- dizinc stannate (space group R-3, rhombohedral): HSE06 hybrid DFT computed smallest direct gap 2.93 eV, computed band gap including spin-orbit coupling 2.93 eV
- Ag3InAl2Se6 (space group I-4, tetragonal): HSE06+D3 computed smallest direct gap 1.91 eV, computed band gap including spin-orbit coupling 1.85 eV, theoretical density 5.41 g/cm^3, energy above the convex hull of competing phases 1 meV atom⁻¹
- KGe3As3 (space group Pbam): HSE06 hybrid DFT computed smallest direct gap 1.77 eV
- NaV4O8 (space group Cm, monoclinic): HSE06 hybrid DFT computed smallest direct gap 1.38 eV